Calculated properties

Task: estimate the MS2 result for Ru<sub>3</sub>Ir in Pmm2.
Answer: formation energy -0.05 eV/atom

Q: What does HSE06 give for TlGa<sub>4</sub>AlP<sub>6</sub> in P3m1?
A: The formation energy is -0.41 eV/atom.

Task: estimate the PBEsol+D3 result for CdMg<sub>2</sub>SeTe<sub>2</sub> in C222 (remark: doubtful: it includes the strain energy of another functional's geometry).
Answer: formation energy -0.72 eV/atom

Q: What does optB88-vdW give for Hf<sub>4</sub>ZrS<sub>9</sub>Te in P3m1?
A: The formation energy is -1.76 eV/atom.

Q: What does RPA@r2SCAN give for NaLi<sub>4</sub>NBr<sub>2</sub> in R-3m?
A: The formation energy is -1.17 eV/atom.

Task: estimate the r²SCAN result for cadmium indate (CdIn<sub>2</sub>O<sub>4</sub>) in P-42m.
Answer: formation energy -1.38 eV/atom

Task: estimate the PET-OMat-S (machine-learned potential) result for Ba<sub>4</sub>PbTe<sub>5</sub> in I4/mmm.
Answer: formation energy -1.50 eV/atom

Q: What does PET-OMAD-S (machine-learned potential) give for KPSSe2 in Immm?
A: The formation energy is -0.55 eV/atom.

Task: estimate the r²SCAN result for Sr<sub>2</sub>GaSn in Amm2.
Answer: formation energy -0.68 eV/atom

Task: estimate the PET-OMat-S (machine-learned potential) result for CdIn<sub>2</sub>GeSbAs<sub>3</sub> in Cm.
Answer: formation energy -0.11 eV/atom

Task: estimate the PET-OMAD-S (machine-learned potential) result for SnGe6Si in R3m.
Answer: formation energy 0.04 eV/atom

Task: estimate the PBEsol result for LuWN<sub>3</sub> in P2<sub>1</sub>/m.
Answer: formation energy -1.07 eV/atom

Task: estimate the TPSS result for Nb<sub>5</sub>Si in Cmmm (remark: doubtful: it includes the strain energy of another functional's geometry).
Answer: formation energy -0.21 eV/atom

Task: estimate the HSE06 result for In<sub>4</sub>Ga<sub>2</sub>As<sub>3</sub>PSb<sub>2</sub> in P1.
Answer: formation energy -0.31 eV/atom

Task: estimate the PBEsol result for YAlWO<sub>6</sub> in P312.
Answer: formation energy -2.89 eV/atom

Q: What does RPA@r2SCAN give for AuAs in I4/mmm?
A: The formation energy is 0.16 eV/atom.